Computed values

Cl6InNaTi (space group P312)
functional: r2SCAN+U+rVV10
Vzz(Cl): 9.88 ×10²¹ V/m²
EFG asymmetry parameter η at the Cl site: 0.30
Cl NQCC (absolute value): 19.5 MHz
highest zero-field quadrupole resonance frequency of the Cl nuclei: 9.91 MHz

VPdPt2 (space group I4/mmm)
functional: r2SCAN
g(EF): 0.67 per eV per atom